GGA-PBE predicts that PbSnSSe (space group R3m) has an atomic volume of 28.1 Å3/atom. r²SCAN gives tetragonal rutile VO$_2$ a D(E) averaged from about 0.2 eV below to about 0.2 eV above E$_F$ of 0.464 states/eV per atom, a spin polarization ratio near the Fermi energy of 100 % and a maximum local spin moment of 1.126 Bohr magnetons. GGA-PBEsol gives a neutral Ge vacancy in GeSiO4 (space group I41md) (48-atom cell) an average outward displacement of the defect's nearest neighbors of 0.060 Å and a largest displacement of a host atom of 0.134 Å. GGA-PBEsol gives a neutral Li$_{\mathrm{i}}$ center in spinel CoV$_2$O$_4$ (28-atom cell) (remark: doubtful: the result may have an error that comes from the set-up or the analysis) a total spin moment per cell of 4.259 Bohr magnetons. WC predicts that Ga1 In3 P3 Sb1 (space group #160) has an In$_4$SbP$_3$–Ga$_4$SbP$_3$ mixing energy (P-43m endmembers as reference) of 11.45 meV/atom. PET-OMAD-S (machine-learned potential) predicts that the (010) surface of Pt2STe (space group P21/m) (5.7 Å film) has a surface energy per unit area of 0.90 J/m^2. GGA-PBE gives orthorhombic Cd$_2$SnO$_4$ a theoretical band gap of 0.57 eV. GGA-PBEsol gives a (10-10)-oriented wurtzite CdSe surface (space group #186) (7.5 Å film) an IP of 5.68 eV. Experiment gives CdSe (P63mc) an ionisation energy of 6.65 eV. GGA-PBE predicts that NaLiSr2H6 (space group Fm-3m) has an atomic volume of 12.4 Å3/atom. HSE06@PBE gives a (11-20)-oriented Cd1 Mg1 Te3 Zn1 surface (space group #156) (4.5 Å film) a theoretical min. direct gap of 3.044 eV. PBE0 gives a Br$_{\mathrm{S}}$ center in pyrite-type CdS$_2$ (1 in 16) (remark: doubtful) a theoretical largest gap near E$_F$ of 1.819 eV and a total spin moment per cell of 1 Bohr magnetons. optB88-vdW predicts that Hf5N5O2 (space group C2/m) has a D(E) averaged from about 0.4 eV below to about 0.4 eV above E$_F$ of 0.111 states/eV per atom. GGA-PBE gives a (010)-oriented Ag1 Hf1 Rb1 Te3 surface (space group #11) (8.3 Å film) a CBM depth below vacuum of 3.43 eV. r2SCAN+D3(BJ)-ATM predicts that ordered Mg$_{0.6}$Zn$_{0.4}$O (space group #139) has an atomic volume of 9.4 Å3/atom. GGA-PBEsol predicts that a (100)-oriented Li3 O4 Sb1 surface (space group #139) (10.4 Å film) has a CBM depth below vacuum of 4.03 eV. GGA-PBE predicts that an Al$_{\mathrm{Ni}}$ center in Co1 Ni1 Pd1 Pt1 (space group #47) (25% Al) has a D(E) averaged from about 0.4 eV below to about 0.4 eV above E$_F$ of 1.293 states/eV per atom, a spin polarization ratio near the Fermi energy of -66.67 %, a total spin moment per cell of 12.2 Bohr magnetons and a maximum local spin moment of 1.974 Bohr magnetons. PBE+D3(BJ) gives Bi8 In1 Li1 Te14 (space group #10) an E$_{form}$ of -0.28 eV/atom. GGA-PBEsol predicts that InGaSc2Al2N6 (space group Cm) has a density of 4.528 g/cm^3, a mean NN distance of 1.960 Å, an a-axis length of 12.12 Å, a unit-cell parameter b of 3.304 Å, a c lattice constant of 7.784 Å and an angle between the a and c axes of the conventional cell of 104.0 degrees. rev-vdW-DF2 predicts that Mo1 S2 Te2 W1 (space group #156) has an a-axis length of 3.349 Å and a c lattice constant of 13.10 Å. LDA gives a sheet of Cd1 O4 Sn3 (space group #38) (2 layers) a theoretical band gap of 0.35 eV. GGA-PBEsol gives O3 Si1 Zn1 (space group #12) (remark: without LO-TO splitting) a highest Γ-point phonon frequency of 908 cm⁻¹. GGA-PBEsol gives Fe5 Ni4 Pt3 (space group #6) an average bond length from Fe to its 12 closest atoms of 2.580 Å. PBE0 gives Cd1 Hg3 Pb2 Se2 Te4 (space group #8) a theoretical band gap of 1.89 eV. GGA-PBE gives a (11-20)-oriented Al2 As1 Ga1 P2 surface (space group #156) (3.9 Å film) (remark: doubtful: it includes the strain energy of another functional's geometry) a surface energy per unit area of 0.65 J/m^2.